crystal	case	functional	remark	harmonic frequency ω [cm^-1]
α-cristobalite SiO2(101) with 4.9 single silanols per nm²	band of the antisymmetric Mo-Cl stretch of Cl bonded to Mo (the higher in wavenumber of 2 such; one mode per cell) at the reacting site before the step O-MoCl4* + AlMe3 → O-MoMeCl3* + AlMe2Cl (earlier: MoCl5 binds at O-H and loses Cl as HCl), 1.6 nm² cell	rev-vdW-DF2	such values missed their lab check in r2SCAN+rVV10	423